First-principles data

| Compound | Symmetry | Case | Functional | Result | measured |
|---|---|---|---|---|---|
| monoclinic potassium barium cobalt oxide (KBaCo2O5) | #8 | - | r2SCAN+U | crystallographic density D_x 4.38 g/cc; formation energy with respect to competing phases 96 meV atom⁻¹ | - |
| trigonal lithium hafnium nitride (Li2HfN2) | #164 | - | r2SCAN | crystallographic density D_x 7.41 g/cc; cohesive energy per atom 5.18 eV per atom | - |
| monoclinic S3 Sb2 | #8 | - | r2SCAN+rVV10 | crystallographic density D_x 3.99 g/cc; formation energy with respect to competing phases 75 meV atom⁻¹; cohesive energy per atom 3.21 eV per atom | S3 Sb2 (Pnma): density = 4.6 g/cm³ (293 K), cohesive energy = 3.12 eV per atom (heats of formation) |
| trigonal manganese telluride (MnTe2) | #164 | - | HSE06 | crystallographic density D_x 6.33 g/cc | MnTe2 (Pa-3): density = 6.15 g/cm³ (from lattice constant) |
| Na4Li6Cr5F24 | I41/a | - | r2SCAN+U | crystallographic density D_x 3.35 g/cc; formation energy with respect to competing phases 26 meV atom⁻¹ | - |
| Li2PtO2 | Immm | - | r2SCAN | crystallographic density D_x 7.67 g/cc; formation energy with respect to competing phases 27 meV atom⁻¹; cohesive energy per atom 4.37 eV per atom | - |
| monoclinic As1 Ca1 La1 Te1 | #11 | - | PBE | crystallographic density D_x 5.06 g/cc; formation energy with respect to competing phases 52 meV atom⁻¹; cohesive energy per atom 4.44 eV per atom | - |
| triclinic Au1 I3 Lu2 O2 | #2 | - | r2SCAN | crystallographic density D_x 6.75 g/cc; formation energy with respect to competing phases 38 meV atom⁻¹; cohesive energy per atom 4.86 eV per atom | - |
| cubic Ti-Au-Ga compound TiAuGa | #216 | - | r2SCAN | crystallographic density D_x 9.44 g/cc; formation energy with respect to competing phases 12 meV atom⁻¹; cohesive energy per atom 4.10 eV per atom | - |
| tetragonal Cl4 S1 W1 | #79 | - | PBE | crystallographic density D_x 2.52 g/cc; formation energy with respect to competing phases 3 meV atom⁻¹; cohesive energy per atom 3.72 eV per atom | Cl4 S1 W1 (P-1): density = 3.76 g/cm³ (single crystal, X-ray density, X-ray diffraction) |
| ScCuGe | P63mc | - | r2SCAN | crystallographic density D_x 6.15 g/cc; formation energy with respect to competing phases -63 meV atom⁻¹; cohesive energy per atom 4.64 eV per atom; N(E_F) 0.12 per eV per atom | - |
| cubic nickel platinum nitride (Ni3PtN) | #221 | - | r2SCAN | crystallographic density D_x 11.92 g/cc; formation energy with respect to competing phases 41 meV atom⁻¹; cohesive energy per atom 4.92 eV per atom; N(E_F) 1.09 per eV per atom | - |
| BaPd3Ga2 | Imma | no spin | r2SCAN | crystallographic density D_x 8.59 g/cc; cohesive energy per atom 4.11 eV per atom; N(E_F) 0.223 per eV per atom | - |
| cubic uranium cobalt silicide (U4Co7Si6) | #229 | - | r2SCAN | crystallographic density D_x 9.81 g/cc; formation energy with respect to competing phases 170 meV atom⁻¹; cohesive energy per atom 5.28 eV per atom; N(E_F) 1.12 per eV per atom | - |
| monoclinic cesium chromium chloride (CsCrCl4) | #15 | - | PBE | crystallographic density D_x 2.31 g/cc; formation energy with respect to competing phases 46 meV atom⁻¹; cohesive energy per atom 3.24 eV per atom | - |
| rhombohedral Ni1 O6 Sr1 Te1 | #146 | - | r2SCAN+U | crystallographic density D_x 4.85 g/cc | - |